Within r2SCAN+rVV10, BaCuCmTe3 (Cmcm) is found to have a K0 of 40 GPa.
Within r2SCAN+U, Sr2ScWO6 (R-3, No. 148) is found to have a K0 of 166 GPa.
Within DFT-r2SCAN, BaLa4Au5 (P4/mmm) is found to have a K0 of 63 GPa.
La2Pd4GaAl (P-3m1, No. 164) was studied in DFT-r2SCAN, where its K0 equals 91 GPa.